Simulation summary

* C18H16N14O2Zn [P-1]: r2SCAN+rVV10 shear modulus 10.0 GPa, Young's modulus 26.9 GPa, Poisson ratio 0.35, density 1.87 g/cm³, hydrostatic bulk modulus 22.0 GPa, universal anisotropy index 9.2
* Rb₂TiI₄F₂ [C2/m, monoclinic]: r2SCAN+rVV10 energy above hull 48 meV/atom, cohesive energy 3.56 eV/atom, density 4.10 g/cm³, formation energy with spin-orbit coupling -1.980 eV/atom